{"formula": "monoclinic ZrO2", "case": "defect pair of substitutional carbon on the oxygen site and substitutional tantalum on the zirconium site, charge 0, spin 1/2, on the O site with 4 Zr at a mean 2.21 Å, about C1 symmetry, nucleus: O with 3 Zr at 2.15 to 2.28 Å and 1 Ta at 2.21 Å, 2.54 Å from the atom with the most spin", "xc": "PBEsol on HSE06 geometries", "remark": "this charge is never the stable one", "¹⁷O A_iso [MHz]": -17.5, "anisotropic ¹⁷O hyperfine coupling constant b (A∥ = a + 2b) [MHz]": -9.85, "¹⁷O quadrupolar coupling constant C_Q [MHz]": -1.68, "spin density integrated over the atom's Voronoi cell [electrons]": 0.064}
{"formula": "polar orthorhombic HfO2", "sg": "Pca21", "case": "substitutional scandium on the hafnium site, charge 0, spin 1/2, about C1 symmetry, nucleus: O with 3 Hf at 2.10 to 2.19 Å and 1 Sc at 2.31 Å, 2.77 Å from the atom with the most spin", "xc": "PBEsol on HSE06 geometries", "remark": "a lower, rearranged state exists; the electron may be partly the host's own", "¹⁷O A_iso [MHz]": -0.94, "anisotropic ¹⁷O hyperfine coupling constant b (A∥ = a + 2b) [MHz]": -3.72, "¹⁷O quadrupolar coupling constant C_Q [MHz]": -1.43, "spin density integrated over the atom's Voronoi cell [electrons]": 0.022}
{"formula": "θ-Al2O3", "sg": "C2/m", "case": "Hf on Al's site next to Mg on Al's site, charge +1, spin 1/2, on the Al site with 6 O at a mean 1.93 Å and the Al site with 6 O at a mean 1.93 Å, about C1 symmetry, nucleus: O with 3 Al at 1.76 to 1.89 Å, 2.93 Å from the atom with the most spin", "xc": "r2SCAN on HSE06 geometries", "remark": "HSE06, which gave the structure, may spread the hole too far; in a test radical the isotropic part was over 25% off the all-electron value", "¹⁷O A_iso [MHz]": -9.46, "anisotropic ¹⁷O hyperfine coupling constant b (A∥ = a + 2b) [MHz]": -9.90}